First-principles data

harmonic transition-state theory on optB88-vdW//rev-vdW-DF2 gives the decomposition of surface-bound CH<sub>2</sub>NH to surface-bound CHNH and hydrogen adatom on Ru(10-11) (remark: the same calculation in rev-vdW-DF2 missed its lab check on barriers) a log10 of the forward rate coefficient in s⁻¹ at 200 °C of 12.3, a log10 of the forward rate coefficient in s⁻¹ at 300 °C of 12.5, a log10 of the forward rate coefficient in s⁻¹ at 400 °C of 12.6, a log10 of the reverse rate coefficient in s⁻¹ per surface site at 300 °C, for unit coverages of the reacting species of 7.3 and a log10 of the reactive uptake coefficient per gas-surface collision at T = 300 °C of 0.0.